compound & space group & case & functional & remark & result \\
\hline
ZrTa3Ge4 & Pmm2 & - & GGA-PBE & - & DOS near EF (about ±0.2 eV) 0.444 states/eV per atom \\
niobium(IV) oxide & I41/amd & uniaxial strain ε = +0.5% along [110] & r²SCAN & - & DOS near EF (about ±0.2 eV) 0.240 states/eV per atom; strain-induced change in total energy 0.212 meV atom⁻¹; applied uniaxial stress (σ > 0 for tension) 1.234 GPa \\
Sn4SiGe3 & P3m1 & +3.6% shear strain between [0001] and [11-20] & LDA & - & DOS near EF (about ±0.2 eV) 0.054 states/eV per atom \\
TiSnSe2Te2 & - & two-dimensional crystal & MS2 & - & DOS near EF (about ±0.2 eV) 0.193 states/eV per atom \\
CoPtPdNi & Pm & - & GGA-PBEsol & - & DOS near EF (about ±0.2 eV) 1.254 states/eV per atom; spin polarization near EF -63.48 %; max. atomic spin moment ms 1.897 μ_B \\
SrFe2SnO6 & P4/mmm & at 1.5 GPa & GGA-PBE & - & DOS near EF (about ±0.2 eV) 0.288 states/eV per atom; spin polarization near EF -0.77 %; max. atomic spin moment ms 2.956 μ_B \\
Cu3Au-type NiPt3 & - & - & LDA & - & DOS near EF (about ±0.2 eV) 1.587 states/eV per atom; spin polarization near EF -39.95 %; max. atomic spin moment ms 0.632 μ_B \\
In4P3N & P-43m & (001)-plane biaxial strain: -1.6% & GGA-PBE & doubtful & DOS near EF (about ±0.2 eV) 0.032 states/eV per atom \\
ReWS2Se2 & P3m1 & - & GGA-PBE & - & DOS near EF (about ±0.2 eV) 0.486 states/eV per atom \\
PbGeCSi & R3m & - & LDA & - & DOS near EF (about ±0.2 eV) 0.374 states/eV per atom; mean Fermi velocity ⟨vF⟩ 9.134 10⁵ m/s \\
TiNi2AuZn2 & P4mm & -1.6% biaxial strain in the (100) plane & GGA-PBE & - & DOS near EF (about ±0.2 eV) 0.722 states/eV per atom; ⟨σ∥⟩ (tension positive) -0.847 GPa \\
VWSSe3 & P3m1 & - & GGA-PBE & - & DOS near EF (about ±0.2 eV) 0.190 states/eV per atom; spin polarization near EF -27.34 %; max. atomic spin moment ms 1.077 μ_B \\
WPt2Te6 & C2/m & - & LDA & - & DOS near EF (about ±0.2 eV) 0.643 states/eV per atom \\
AuGaSSe & R3m & - & PBE+D3(BJ) & - & DOS near EF (about ±0.2 eV) 0.174 states/eV per atom; mean Fermi velocity ⟨vF⟩ 3.480 10⁵ m/s \\
Sr2NbTiO6 & P4/mmm & strained +0.75% in shear between [110] and [001] & optB88-vdW & - & DOS near EF (about ±0.2 eV) 0.200 states/eV per atom; strain-induced change in total energy 0.207 meV atom⁻¹; τ 0.689 GPa \\
CaBi3 & Pm-3m & - & r2SCAN+D3(BJ) & doubtful & DOS near EF (about ±0.2 eV) 0.446 states/eV per atom; mean Fermi velocity ⟨vF⟩ 10.12 10⁵ m/s \\